{"formula": "tetragonal CuPt₅Mg₂", "sg": "I4/mmm", "case": "neutral Cu on the Mg site, 32-atom simulation cell, with respect to the elemental phases", "xc": "mBEEF", "remark": "doubtful: it includes the strain energy of another functional's geometry", "formation energy [eV]": 2.17}
{"formula": "Ca4Cu3Al", "sg": "Pmm2", "case": "neutral Ca vacancy (next to 7 Cu), 32-atom cell, from the pure elements", "xc": "PET-OMat-S (machine-learned potential)", "formation energy [eV]": 1.79}
{"formula": "Pd5HgSe", "sg": "P4/mmm", "case": "neutral Pd vacancy (12-fold site), 28-atom cell, from the pure elements", "xc": "DFT-PBEsol", "formation energy [eV]": 1.25}
{"formula": "trigonal InBa₃Sb₂O₉", "sg": "P-3m1", "case": "neutral O-site vacancy (next to 1 In and 1 Sb), 45-atom simulation cell, with respect to the elemental phases", "xc": "DFT-PBEsol", "formation energy [eV]": 3.49}
{"formula": "monoclinic CuTi₄Si₄", "sg": "C2/m", "case": "neutral Si-site vacancy (9-fold site), 27-atom simulation cell, with respect to the elemental phases", "xc": "DFT-r2SCAN", "formation energy [eV]": 3.02}
{"formula": "trigonal GaBaP₂O₈", "sg": "P-3", "case": "neutral interstitial Ga, 36-atom simulation cell, with respect to the elemental phases", "xc": "DFT-HSE06", "remark": "doubtful: it includes the strain energy of another functional's geometry", "formation energy [eV]": -8.79}
{"formula": "hexagonal Hg₂Ca", "sg": "P6/mmm", "case": "neutral Ca-site vacancy, 36-atom supercell, Hg-rich conditions", "xc": "r²SCAN+SOC", "remark": "doubtful: it includes the strain energy of another functional's geometry", "formation energy [eV]": 0.66}
{"formula": "cubic Ge₇C", "sg": "P-43m", "case": "neutral C-site vacancy, 32-atom supercell, C-rich conditions", "xc": "DFT-PBEsol", "formation energy [eV]": -0.61}
{"formula": "trigonal Nb₃Ti₃Hf₂C₄", "sg": "P3m1", "case": "neutral Hf-site vacancy (next to 6 Hf, 3 Nb and 3 Ti), 48-atom simulation cell, with respect to the elemental phases", "xc": "PET-OMAD-S (machine-learned potential)", "formation energy [eV]": 2.19}
{"formula": "cubic Cr₅V₃", "sg": "Im-3m", "case": "neutral vanadium on the Cr site (next to 2 Cr and 6 V), 32-atom supercell, Cr-rich conditions", "xc": "OFR2", "remark": "doubtful: it includes the strain energy of another functional's geometry", "formation energy [eV]": 0.21}
{"formula": "trigonal Cu₂IrMg₃", "sg": "P-3m1", "case": "neutral Ir-site vacancy, 48-atom simulation cell, with respect to the elemental phases", "xc": "DFT-r2SCAN", "formation energy [eV]": 0.96}
{"formula": "MnFe2Ni", "sg": "I4/mmm", "case": "neutral Fe-on-Ni antisite, 36-atom cell, from the pure elements", "xc": "PET-OMat-S (machine-learned potential)", "formation energy [eV]": 0.19}